Calculations on RbAgPtF6 [P312] with r2SCAN+D3(BJ)-ATM yield a direction-averaged optical dielectric constant of 2.281, a n∞ (orientational average) of 1.510 and a birefringence (ne − no) of -0.125.
Calculations on ZrMo2N3 [R32] with MACE-MPA-0 (machine-learned potential) (remark: doubtful: it relaxed to a cell whose proportions differ from the given one's by over 8%; without LO-TO splitting) yield a maximum zone-center phonon frequency (no LO-TO splitting) of 498 cm⁻¹.